Crystal & Symmetry & System & Theory & Remark & Result \\
\hline
Al8La3Ca & P3m1, no. 156 & - & HSEsol & - & electronic density of states near the Fermi level (within about 0.4 eV) 0.501 states/eV per atom \\
AlFeCr2 & Pmmm, no. 47 & - & PBEsol & doubtful & electronic density of states near the Fermi level (within about 0.4 eV) 0.937 states/eV per atom; electron spin polarization in an energy window around EF -38.67 %; highest spin moment of any atom 1.299 μB \\
Ti6TaMoGe4 & C2/m & - & r²SCAN & - & electronic density of states near the Fermi level (within about 0.4 eV) 0.692 states/eV per atom \\
AuAgW10 & C2/m, no. 12 & at the lattice parameters of Ta10AgAu & r²SCAN & - & electronic density of states near the Fermi level (within about 0.4 eV) 0.644 states/eV per atom \\
Ge2S3Te & Pmn2_1, no. 31 & at the lattice parameters of Sn2S3Te & rVV10 & - & electronic density of states near the Fermi level (within about 0.4 eV) 0.462 states/eV per atom \\
L12 PtCu3 & - & - & LDA & - & electronic density of states near the Fermi level (within about 0.4 eV) 0.483 states/eV per atom \\
AlWS4 & Cmmm, no. 65 & - & rev-vdW-DF2 & - & electronic density of states near the Fermi level (within about 0.4 eV) 0.550 states/eV per atom \\
Al3RhMg2 & P6_3/mmc, no. 194 & - & r²SCAN+rVV10 & - & electronic density of states near the Fermi level (within about 0.4 eV) 0.360 states/eV per atom \\